1. amorphous phase of InGaZnO₄ (3 K/ps quench), O atom (bonded to 1 In, 1 Ga and 1 Zn; 2.74 Å from the defect) at an O vacancy (charge 0; the missing O was bonded to 2 Ga and 1 Zn; nearest metals Ga at 1.4 Å, Zn at 1.4 Å, Ga at 2.1 Å, Zn at 3.5 Å and Zn at 3.6 Å): r2SCAN meta-GGA (remark: not checked against measurements; a learned potential made the glass; with the core hole its sign may differ) O 1s binding energy shift without final-state effects, relative to the O average in the defect-free film -0.44 eV, O 1s binding energy shift in the initial-state approximation, relative to the same atom without the defect -0.37 eV